Calculations on Cr(CO)6 adsorbed on bare Ru(0001) (coverage 0.99 per nm², intact) with r2SCAN+rVV10 (remark: at best metastable, as a reacted form is lower in r2SCAN+rVV10) yield a shortest interfacial Cr-Ru bond, adsorbate Cr to substrate Ru of 2.77 Å, a shortest interfacial C-Ru bond, adsorbate C to substrate Ru of 2.14 Å, a shortest interfacial O-Ru bond, adsorbate O to substrate Ru of 2.10 Å, a maximum adsorption-induced C–O bond length change of 0.110 Å and a maximum adsorption-induced Cr–C bond length change of 0.089 Å.